{"formula": "hydroxylated monoclinic HfO2(-111), with 2.3 terminal OH, 2.3 bridging OH and 2.3 H2O per nm²", "case": "surface O atom (bonded to H and Hf, and to Ru of the adsorbate; accepting an H bond from O; level with the adsorbate-free surface's top heavy atom) beside intact adsorbed RuO4, coverage 0.76 per nm²", "xc": "r2SCAN on r2SCAN+rVV10 geometries", "remark": "a bond of the surface opens", "Bader effective charge of oxygen in the ground state [e]": -1.23, "O Bader charge (core-hole state, incl. hole charge) [e]": -0.80}